Calculated properties

Sr$_{2}$Ca$_{4}$TeSe$_{2}$S$_{3}$ (#5) by hybrid DFT (HSE06) (remark: doubtful: it includes the strain energy of another functional's geometry) -> excess enthalpy over a mechanical mixture of C2 Sr$_{2}$Ca$_{4}$TeSe$_{5}$ and C2 Sr$_{2}$Ca$_{4}$TeS$_{5}$ 5.642 meV atom⁻¹